Calculated properties

When SnGe₂C₃Si₂ (P1) is calculated with SevenNet-0 (machine-learned potential), the ΔEf is 0.33 eV per atom.

When LaYAgZn (P4mm) is calculated with r2SCAN, the ΔEf is -0.33 eV per atom.

We ran HSE06 on RbAlO2 (I-42d) and found that its ΔEf is -2.61 eV per atom.

We ran PBEsol on ordered ZnP₀.₅As₁.₅ (Cmc2₁) and found that its ΔEf is -0.03 eV per atom.

We ran PET-OMat-S (machine-learned potential) on Ni₂Cu₄SnSb₇ (Pm) and found that its ΔEf is 0.00 eV per atom.

When TiSe2 (P63/mmc) is calculated with rev-vdW-DF2, the ΔEf is -1.10 eV per atom.

When CuGe₂P₃ (Cc) is calculated with r2SCAN, the ΔEf is -0.14 eV per atom.

We ran r2SCAN on GaAl2BP4 (P3m1) and found that its ΔEf is -0.41 eV per atom.

We ran AM05 on Al₂B₆N₅P₃ (P3m1) (remark: doubtful: it includes the strain energy of another functional's geometry) and found that its ΔEf is -0.64 eV per atom.

We ran PET-MAD-S 1.6 (machine-learned potential) on CuAgIn₄Sb₂Se₄ (C222) and found that its ΔEf is -0.40 eV per atom.

We ran HSE06 on InAl3Sb2As2 (P1) and found that its ΔEf is -0.37 eV per atom.

When Cd₂SnSiP₄ (I4̄) is calculated with r2SCAN+SOC (remark: doubtful: it includes the strain energy of another functional's geometry), the ΔEf is -0.23 eV per atom.

We ran PET-OMat-S (machine-learned potential) on VTeSe₄ (C2/m) (remark: doubtful: it includes the strain energy of another functional's geometry) and found that its ΔEf is -0.29 eV per atom.

We ran r2SCAN on V₃PtS₇Te (R3m) and found that its ΔEf is -0.77 eV per atom.

We ran r2SCAN on Zr₄AuAg (P4/mmm) and found that its ΔEf is -0.28 eV per atom.

We ran r2SCAN on Ca6SnGeO2 (Pmma) and found that its ΔEf is -1.78 eV per atom.

We ran OFR2 on Np₂Pt₂In (P4/mbm) (remark: doubtful: it includes the strain energy of another functional's geometry) and found that its ΔEf is -0.48 eV per atom.

We ran LAK on Ta4MoRuC2N4 (Cm) (remark: doubtful: it includes the strain energy of another functional's geometry) and found that its ΔEf is -0.51 eV per atom.

We ran rev-vdW-DF2 on LiTaRuSi (F4̄3m) (remark: doubtful: it includes the strain energy of another functional's geometry) and found that its ΔEf is -0.48 eV per atom.

We ran MACE-MPA-0 (machine-learned potential) on AgSnBi (R3̄m) and found that its ΔEf is 0.04 eV per atom.

Experiment gives In2O3 (Ia-3) a formation enthalpy of -1.919 eV/atom (cubic, 298.15 K). We ran r2SCAN on bixbyite In2O3 (Ia-3) and found that its ΔEf is -1.85 eV per atom.

When Nb8Pd (Fmmm) is calculated with PET-OMAD-S (machine-learned potential), the ΔEf is -0.03 eV per atom.

When Ti2MoC3 (Pnma) is calculated with HSE06 (remark: doubtful: it includes the strain energy of another functional's geometry), the ΔEf is -0.70 eV per atom.

We ran optPBE-vdW on an atomically thin sheet of Ca₂MnBr₆ (C2/m) (1 layer) (remark: doubtful: it includes the strain energy of another functional's geometry) and found that its ΔEf is -1.86 eV per atom.